First-principles data

## C diffusion along the Σ = 5 symmetrical [001] tilt boundary on the (210) plane in body-centred cubic Nb
RPBE results
remark: the same calculation in r2SCAN missed its lab check
energy change on segregation from the lowest-energy site in bulk Nb (negative if energetically favourable): -0.74 eV